Computed values

Cs2CoF6 (Fm-3m, cubic), aluminum incorporated on the cobalt sublattice, 1 in every 4 substituted; r²SCAN; average DOS within approximately ±0.4 eV of the Fermi level: 0.534 states/eV per atom; spin polarisation in the vicinity of the Fermi level: -47.91 %; cell spin magnetic moment: 3.991 μ_B; maximum local spin moment: 1.053 μ_B
InAl2 (P-3m1, trigonal); SCAN; average DOS within approximately ±0.4 eV of the Fermi level: 0.405 states/eV per atom
A15 Nb3Al (Pm-3n), Pt substituting for Al, 6.25% Pt; HSE; average DOS within approximately ±0.4 eV of the Fermi level: 0.888 states/eV per atom
La8Sb5Te (I-4, tetragonal), neutral vacant lanthanum site (site 1 of 2), calculated in a cell of 28 atoms; vdW-DF3-opt2; average DOS within approximately ±0.4 eV of the Fermi level: 0.901 states/eV per atom